Calculated properties

Compound, System, Functional, Remark, Result
"thermal-mode ALD of CoSi2, step 1 Co(CO)3(NO), step 2 SiH2I2, on the Si-terminated CoSi2(111) growth surface", "doses: 10 Pa for 2 s then 100 Pa for 10 s, with 5 s purges", a mean-field microkinetic model on rev-vdW-DF2 (worse than guessing on published processes), "this model missed its lab check; the model has no sink for the precursor's carbon, so any that stays limits growth; saturation is unsure, as dense layers rebuild the surface; no growth of CoSi2, with solid Si3N4 favoured; that may be false, as this functional puts deposition too far uphill", net growth per cycle (GPC) of Si at 200 °C 0.0064 atoms/nm²
"thermally activated (plasma-free) ALD of Ti5Si3 on Ti5Si3(0001) exposing both Si and Ti, half-cycles in the order Ti(C6H6)2, SiH2I2", "doses: 10 Pa for 2 s then 100 Pa for 10 s, with 5 s purges", a mean-field microkinetic model on optB88-vdW//rev-vdW-DF2 (worse than guessing on published processes), "this model missed its lab check; growth from the precursor alone may be false; the model has no sink for the precursor's carbon, so any that stays limits growth; no growth of Ti5Si3; that may be false, as this functional puts deposition too far uphill; not yet steady", net growth per cycle (GPC) of Si at 200 °C 0.047 atoms/nm²; net growth per cycle (GPC) of Ti at 200 °C 0.00 atoms/nm²
"thermal ALD of ZrSi2 on Si-terminated ZrSi2(021) (axes c < a < b) from Zr(N(CH3)2)3Cp, then SiHCl3, then H2", "doses: 10 Pa for 2 s then 100 Pa for 10 s then 100 Pa for 10 s, with 5 s purges", a mean-field microkinetic model on optB88-vdW//rev-vdW-DF2 (worse than guessing on published processes), "this model missed its lab check; the model has no sink for the precursor's carbon, so any that stays limits growth; some by-products' volatility is assumed; saturation is unsure, as dense layers rebuild the surface; no growth of ZrSi2, with solid ZrN favoured; that may be false, as this functional puts deposition too far uphill", net growth per cycle (GPC) of Si at 100 °C 0.00 atoms/nm²; net growth per cycle (GPC) of Zr at 100 °C 0.00 atoms/nm²
"thermal ALD of TiSi2 on Si/Ti-terminated C54-TiSi2(131) (axes a < b < c) from Ti(N(CH3)2)3Cp, then SiH4, then H2", "doses: 10 Pa for 2 s then 100 Pa for 10 s then 100 Pa for 10 s, with 5 s purges", a mean-field microkinetic model on r2SCAN+rVV10//rev-vdW-DF2 (worse than guessing on published processes), "this model missed its lab check; the precursor already loosens a ligand as it lands; the model has no sink for the precursor's carbon, so any that stays limits growth; saturation is unsure, as dense layers rebuild the surface; no growth of TiSi2, with solid SiC favoured; that may be false, as this functional puts deposition too far uphill", net growth per cycle (GPC) of Si at 100 °C 0.00 atoms/nm²; net growth per cycle (GPC) of Ti at 100 °C 0.00 atoms/nm²